We ran HSE06 on interstitial W in 4H-SiC (P63mc) (4H polytype, charge +1, spin 1/2, about C3v symmetry, nucleus: C with 4 Si at 1.88 to 1.89 Å, 5.06 Å from the atom with the most spin, mean of 3 alike) and found that its smallest-magnitude principal value of the ¹³C hyperfine tensor is 6.75 MHz, its principal ¹³C hyperfine coupling constant of intermediate magnitude is 6.79 MHz, its largest-magnitude principal component of the carbon-13 HFC tensor is 8.46 MHz and its core-polarization contribution to the ¹³C isotropic hyperfine coupling constant is -0.33 MHz.